DFT results

Compound & Space group & Case & Method & Remark & Result \\
\hline
hexagonal La2O3 & - & pair made of a fluorine atom occupying an oxygen lattice site and a germanium atom occupying a lanthanum lattice site (FO–GeLa), in its lowest form at each charge & hybrid DFT (HSE06) & not checked against measurements & algebraically smallest eigenvalue of P_ij, the elastic dipole tensor, in the +2 charge state with E_F at the valence-band edge (positive if the crystal expands) -7.4 eV; middle principal elastic dipole moment at charge +2, Fermi level at VBM (sign convention: positive expands the crystal) -4.5 eV; largest eigenvalue of the defect force-dipole tensor at charge +2, with the Fermi level at the valence band edge (positive when the defect expands the lattice) 6.4 eV \\
4H-SiC & P63mc & N on C's site next to interstitial H, in its lowest form at each charge & DD-r2SCAN & not checked against measurements & minimum principal component of the elastic dipole tensor for q = 0 (positive = expansive) -3.2 eV; intermediate eigenvalue of the elastic dipole tensor in charge state 0 (positive for lattice expansion) 0.2 eV; largest eigenvalue of the defect force-dipole tensor at charge 0 (positive when the defect expands the lattice) 2.0 eV \\
c-Si & - & pair made of antimony on a lattice site and selenium on a lattice site (SbSi–SeSi), in its lowest form at each charge & hybrid DFT (HSE06) & - & minimum principal component of the elastic dipole tensor for q = 0 (positive = expansive) 6.4 eV; intermediate eigenvalue of the elastic dipole tensor in charge state 0 (positive for lattice expansion) 6.4 eV; largest eigenvalue of the defect force-dipole tensor at charge 0 (positive when the defect expands the lattice) 13.9 eV \\
β-Ga2O3 & - & pair made of a germanium atom occupying a gallium lattice site and a nitrogen atom occupying an oxygen lattice site (GeGa–NO), in its lowest form at each charge & DFT (r2SCAN) & the pair may not be bound; not checked against measurements & algebraically smallest eigenvalue of P_ij, the elastic dipole tensor, in the +2 charge state with E_F at the valence-band edge (positive if the crystal expands) -7.2 eV; middle principal elastic dipole moment at charge +2, Fermi level at VBM (sign convention: positive expands the crystal) 3.6 eV; largest eigenvalue of the defect force-dipole tensor at charge +2, with the Fermi level at the valence band edge (positive when the defect expands the lattice) 6.5 eV \\
low quartz (SiO2) & - & gold atom occupying a silicon lattice site (AuSi), in its lowest form at each charge & HSEsol & depends on the cell's size; not checked against measurements & algebraically smallest eigenvalue of P_ij, the elastic dipole tensor, in the -1 charge state with E_F at the valence-band edge (positive if the crystal expands) -1.6 eV; middle principal elastic dipole moment at charge -1, Fermi level at VBM (sign convention: positive expands the crystal) 8.7 eV; largest eigenvalue of the defect force-dipole tensor at charge -1, with the Fermi level at the valence band edge (positive when the defect expands the lattice) 20.5 eV \\
wurtzite AlN & - & pair made of a scandium atom occupying an aluminum lattice site and a nitrogen-site vacancy (ScAl–VN), in its lowest form at each charge & hybrid DFT (HSE06) & not checked against measurements & algebraically smallest eigenvalue of P_ij, the elastic dipole tensor, in the +1 charge state with E_F at the valence-band edge (positive if the crystal expands) 3.1 eV; middle principal elastic dipole moment at charge +1, Fermi level at VBM (sign convention: positive expands the crystal) 5.8 eV; largest eigenvalue of the defect force-dipole tensor at charge +1, with the Fermi level at the valence band edge (positive when the defect expands the lattice) 8.5 eV \\
β-Si3N4 & - & pair made of a hafnium atom occupying a silicon lattice site and a magnesium atom occupying a silicon lattice site (HfSi–MgSi), in its lowest form at each charge & hybrid DFT (HSE06) & not checked against measurements & minimum principal component of the elastic dipole tensor for q = 0 (positive = expansive) 17.2 eV; intermediate eigenvalue of the elastic dipole tensor in charge state 0 (positive for lattice expansion) 24.9 eV; largest eigenvalue of the defect force-dipole tensor at charge 0 (positive when the defect expands the lattice) 43.8 eV \\
cubic BAs & - & interstitial carbon atom (C_i), in the lowest form on its migration path & DFT (r2SCAN) & not checked against measurements & minimum principal component of the elastic dipole tensor for q = 0 (positive = expansive) -2.2 eV; intermediate eigenvalue of the elastic dipole tensor in charge state 0 (positive for lattice expansion) 9.2 eV; largest eigenvalue of the defect force-dipole tensor at charge 0 (positive when the defect expands the lattice) 27.0 eV \\
C & Fd-3m & Be on C's site next to interstitial C, in its lowest form at each charge & HSEsol & the spin is unsure & algebraically smallest eigenvalue of P_ij, the elastic dipole tensor, in the -2 charge state with E_F at the valence-band edge (positive if the crystal expands) 8.0 eV; middle principal elastic dipole moment at charge -2, Fermi level at VBM (sign convention: positive expands the crystal) 43.5 eV; largest eigenvalue of the defect force-dipole tensor at charge -2, with the Fermi level at the valence band edge (positive when the defect expands the lattice) 68.1 eV \\
MgO & Fm-3m & interstitial Al, in the lowest form on its migration path & DFT (r2SCAN) & not checked against measurements & algebraically smallest eigenvalue of P_ij, the elastic dipole tensor, in the +1 charge state with E_F at the valence-band edge (positive if the crystal expands) 23.8 eV; middle principal elastic dipole moment at charge +1, Fermi level at VBM (sign convention: positive expands the crystal) 23.8 eV; largest eigenvalue of the defect force-dipole tensor at charge +1, with the Fermi level at the valence band edge (positive when the defect expands the lattice) 43.6 eV \\
cubic GaAs & - & iridium atom occupying a gallium lattice site (IrGa), in its lowest form at each charge & DD-r2SCAN & the spin is unsure & minimum principal component of the elastic dipole tensor for q = 0 (positive = expansive) -4.7 eV; intermediate eigenvalue of the elastic dipole tensor in charge state 0 (positive for lattice expansion) 0.9 eV; largest eigenvalue of the defect force-dipole tensor at charge 0 (positive when the defect expands the lattice) 0.9 eV \\
HfZrO4 & Pc & La on Zr's site next to a vacancy of O, an ordered alloy, in its lowest form at each charge & hybrid DFT (HSE06) & not checked against measurements & algebraically smallest eigenvalue of P_ij, the elastic dipole tensor, in the +1 charge state with E_F at the valence-band edge (positive if the crystal expands) 7.9 eV; middle principal elastic dipole moment at charge +1, Fermi level at VBM (sign convention: positive expands the crystal) 11.9 eV; largest eigenvalue of the defect force-dipole tensor at charge +1, with the Fermi level at the valence band edge (positive when the defect expands the lattice) 13.5 eV \\